Simulation summary

| formula | symmetry | method | remark | energy relative to the composition-weighted average of SiGe and SiC in their F-43m forms [meV per atom] |
|---|---|---|---|---|
| Si2GeC | P-4m2, No. 115 | MS2 | doubtful: the cell and its end members may not have kept one structure | 450.6 |